Sn at the Σ11 (113)[1-10] symmetric tilt grain boundary in fcc Rh, 1.19 solute atoms per nm² by PBEsol (remark: the same calculation in r2SCAN missed its lab check) → min. E_seg, E(most stable segregation site) − E(most stable site in bulk Rh) -0.32 eV